DFT results

hexagonal osmium (P6₃/mmc, no. 194), unsupported Ø 0.96 nm nanowire with [21̄1̄0] axial orientation, made, 14 atoms per repeat, 300 K, current along the wire by PBEsol on rescaled r²SCAN geometries (remark: not checked against measurements; functionals differ widely on its moments) => ballistic Landauer conductance 15.8 G₀, specific ballistic conductance Gb/A 1.72 ×10¹⁵ S/m², specific ballistic conductance (G/A) divided by its bulk value 1.45, conductivity normalised by its bulk value at the same constant τ 0.875
cubic platinum (Fm3̄m, no. 225), unsupported Ø 0.86 nm nanowire with [100] axial orientation, made, 15 atoms per repeat, 300 K, current along the wire by RPBE on rescaled PBEsol geometries (remark: not checked against measurements) => ballistic Landauer conductance 4.29 G₀, specific ballistic conductance Gb/A 0.557 ×10¹⁵ S/m², specific ballistic conductance (G/A) divided by its bulk value 0.270, conductivity normalised by its bulk value at the same constant τ 0.0848, G↑/(G↑ + G↓) in the ballistic limit (↑ = majority spin) 50 %
cubic AlPt (P2₁3, no. 198), unsupported Ø 0.42 nm nanowire with [111] axial orientation, made, 8 atoms per repeat, as Al4Pt4, 300 K, current along the wire by PBEsol + non-self-consistent spin-orbit coupling on rescaled r²SCAN geometries (remark: not checked against measurements; partly reconstructed from the ideal cut; gapped, so only thermal carriers conduct and the value is very unsure) => ballistic Landauer conductance 0.0028 G₀, specific ballistic conductance Gb/A 0.0016 ×10¹⁵ S/m², specific ballistic conductance (G/A) divided by its bulk value 0.0079, conductivity normalised by its bulk value at the same constant τ 0.0027
cubic trimolybdenum silicide (Pm3̄n, no. 223), unsupported Ø 0.42 nm nanowire with [111] axial orientation, made, 8 atoms per repeat, as Mo6Si2, 300 K, current along the wire by RPBE on rescaled r²SCAN geometries (remark: not checked against measurements; partly reconstructed from the ideal cut; gapped, so only thermal carriers conduct and the value is very unsure) => ballistic Landauer conductance 0.0001 G₀, specific ballistic conductance Gb/A 0.0001 ×10¹⁵ S/m², specific ballistic conductance (G/A) divided by its bulk value 0.0001, conductivity normalised by its bulk value at the same constant τ 0.000
cubic cobalt monosilicide (P2₁3, no. 198), unsupported Ø 0.43 nm nanowire with [100] axial orientation, made, 6 atoms per repeat, as Co3Si3, 300 K, current along the wire by RPBE on rescaled r²SCAN geometries (remark: not checked against measurements; partly reconstructed from the ideal cut; functionals differ widely on its moments) => ballistic Landauer conductance 2.23 G₀, specific ballistic conductance Gb/A 1.16 ×10¹⁵ S/m², specific ballistic conductance (G/A) divided by its bulk value 15.4, conductivity normalised by its bulk value at the same constant τ 39.5, G↑/(G↑ + G↓) in the ballistic limit (↑ = majority spin) 67 %
tetragonal copper dialuminide (I4/mcm, no. 140), unsupported Ø 1.35 nm nanowire with [001] axial orientation, made, 48 atoms per repeat, as Al32Cu16, 300 K, current along the wire by PBEsol on rescaled r²SCAN geometries (remark: not checked against measurements; partly reconstructed from the ideal cut) => ballistic Landauer conductance 7.31 G₀, specific ballistic conductance Gb/A 0.392 ×10¹⁵ S/m², specific ballistic conductance (G/A) divided by its bulk value 0.343, conductivity normalised by its bulk value at the same constant τ 0.169
hexagonal cobalt metal (P6₃/mmc, no. 194), unsupported Ø 0.43 nm nanowire with [101̄0] axial orientation, made, 6 atoms per repeat, 300 K, current along the wire by r²SCAN on rescaled PBEsol geometries (remark: not checked against measurements; a lower magnetic state may have been missed) => Sharvin conductance at a Fermi-level offset of -0.2 eV 2.07 G₀, Sharvin conductance at a Fermi-level offset of -0.1 eV 2.00 G₀, Sharvin conductance at a Fermi-level offset of +0.1 eV 2.33 G₀, Sharvin conductance at a Fermi-level offset of +0.2 eV 2.57 G₀
hexagonal elemental ruthenium (P6₃/mmc, no. 194), unsupported Ø 0.94 nm nanowire with [101̄0] axial orientation, made, 24 atoms per repeat, 300 K, current along the wire by DFT (r2SCAN) (remark: not checked against measurements; magnetic here, unlike the bulk, perhaps spuriously; functionals differ widely on its moments) => ballistic Landauer conductance 5.66 G₀, specific ballistic conductance Gb/A 0.633 ×10¹⁵ S/m², specific ballistic conductance (G/A) divided by its bulk value 0.450, conductivity normalised by its bulk value at the same constant τ 0.186, G↑/(G↑ + G↓) in the ballistic limit (↑ = majority spin) 58 %